First-principles data

1. Si(100)-(2×1), with one NH2 and one H on each dimer, and every NH2 on the same side of the row, cell's unreacted N-H bonds (2, held in place) around the step N-H* + SiMe3(NMe2) → N-SiMe3* + HNMe2, 1.2 nm² cell: PBEsol Born charges (remark: not checked against measurements; the product may have lower forms; rough, from few k-points) integrated molar absorption coefficient summed over their IR stretching bands (after the step, field normal to the surface) 2 km/mol